Computed values

crystal & symmetry & case & theory & remark & result & experimental value \\
\hline
Pb5Tc2O12 & C2/c & - & r2SCAN meta-GGA & - & E_form -1.4 eV atom⁻¹ & - \\
tetragonal Pt11Bi16I6 & #90 & - & r2SCAN+rVV10 & - & ρ 11.40 g/cm^3; ΔE vs. competing phases 36 meV atom⁻¹; cohesive energy E_c 3.83 eV atom⁻¹; D(E_F) 0.42 per eV per atom & - \\
trigonal NiPtGe3 & #164 & - & r2SCAN meta-GGA & - & calculated band gap E_g 0.0 eV & - \\
calcium ferrite-type CaAl2O4 & Pnma & - & PBE0 & - & calculated direct gap E_g^dir 7.52 eV; ρ 4.00 g/cm^3; ΔE vs. competing phases 43 meV atom⁻¹ & CaAl2O4 (P21/c): density = 2.98 g/cm³ \\
tetragonal Bi2NiO4 & #135 & - & r2SCAN meta-GGA & - & ρ 8.15 g/cm^3; cohesive energy E_c 4.16 eV atom⁻¹ & - \\
monoclinic Os2Ga5Si & #12 & (2 0 -1) surface & r2SCAN meta-GGA & - & surface energy γ 1.1 J m-2 & - \\
monoclinic NaBiTiO4 & #13 & - & r2SCAN+rVV10 & - & effective mass of electrons 0.78 mₑ & - \\
orthorhombic Ba3AlHO4 & #62 & - & DD-RSH-CAM with spin-orbit coupling & - & offset of the lowest direct gap above the band gap calculated with DD-RSH-CAM 0.00 eV & - \\
tetragonal HfZr2Se2 & #139 & - & r2SCAN+rVV10 & - & ρ 8.02 g/cm^3; ΔE vs. competing phases 67 meV atom⁻¹; cohesive energy E_c 6.02 eV atom⁻¹; D(E_F) 0.32 per eV per atom & - \\
HfNb12Se25 & Pm & - & r2SCAN+rVV10 & the magnetic order is undecided & maximum local moment m_max 0.57 Bohr magnetons; magnetic polarization J 0.08 T; spin polarization ratio at the Fermi energy (absolute value) 34 %; E(lowest non-FM order) − E(FM) 1 meV per magnetic atom & - \\
monoclinic NaSr2YMg8N8 & #12 & - & r2SCAN meta-GGA & - & net magnetization 0.0 μ_B/atom & - \\
orthorhombic Mg23ZnSb4As4N8 & #25 & - & r2SCAN meta-GGA & - & net magnetization 0.0 μ_B/atom & - \\